Ti₅Hf₂N₇ (P1̄), Sn dopant on a Ti site (Sn_Ti) (site 3 of 3), 1 in every 10 substituted; GGA-PBE; near-Fermi-level density of states (DOS, window half-width ≈ 0.4 eV) 0.377 states/eV per atom
alpha-dicobalt silicide, (001) surface, 7.0 Å thick; CHGNet 0.3.0 (machine-learned potential); surface energy 1.82 J/m^2
Pb₂TaSiGe₄ (P4̄2m); GGA-PBE (remark: doubtful); near-Fermi-level density of states (DOS, window half-width ≈ 0.4 eV) 0.502 states/eV per atom
SnZrNb₂O₈ (I4̄2m); MACE-MPA-0 (machine-learned potential); highest Γ-point phonon frequency of the simulation cell 612.4 cm-1
Al₆MoTi (C2/m); PET-OMat-S (machine-learned potential) (remark: without LO-TO splitting); highest-frequency Γ mode without LO–TO splitting 365 cm-1
AlNb (P6̄m2); GGA-PBE; mean atomic volume 17.4 A^3/atom
Ni3Cu3Sn2 (Pmm2), Zn substituting for Cu (site 2 of 2), 1 in 12; r²SCAN; near-Fermi-level density of states (DOS, window half-width ≈ 0.4 eV) 0.504 states/eV per atom
TiNbN₂ (P3m1), (112̄0) surface, 8.0 Å thick; GGA-PBE; mean nearest-neighbor separation 1.956 Å; slab thickness d between the centres of the outermost atoms 6.609 Å; min. internuclear distance 1.898 Å
WSeS (tungsten sulfoselenide), As dopant on a Se site (As_Se) in a sheet, with 14.3% arsenic; GGA-PBEsol (remark: doubtful); total spin moment per cell 0.321 μB; largest on-site spin moment 0.027 μB
PbCdMg₁₀ (P6̄2m), (101̄0) surface, 4.8 Å thick; LDA (remark: doubtful); near-Fermi-level density of states (DOS, window half-width ≈ 0.2 eV) 0.670 states/eV per atom
HfSSe (P3m1), nanosheet, 4L; PBE+D3(BJ); VBM depth below vacuum 5.67 eV
TaGe₂ (tantalum digermanide), slab model of the (0001) surface, about 9 Å thick, with arsenic in place of the outermost germanium; r²SCAN; electron work function 4.49 eV
Cd₃S₂Se (P3m1), (112̄0) surface, 6.4 Å thick; rev-vdW-DF2; VBM depth below vacuum 5.98 eV
Zr₂HfN₃ (P3̄m1), (101̄0) surface, 5.5 Å thick; vdW-DF-C09; near-Fermi-level density of states (DOS, window half-width ≈ 0.2 eV) 0.507 states/eV per atom
ZrBe₅ (P6/mmm), neutral Be monovacancy (V_Be) (8-fold site), zirconium-rich, 54 atoms/cell; r²SCAN; ΔE_f 2.39 eV
wurtzite cadmium(II) oxide, (112̄0) surface, 3.6 Å thick; GGA-PBEsol; surface energy 0.75 J/m^2; vs measured: CdO (Fm-3m): mean surface energy = 0.5 J/m² (rough surface enthalpy from heat of dissolution of powder, heat of solution calorimetry)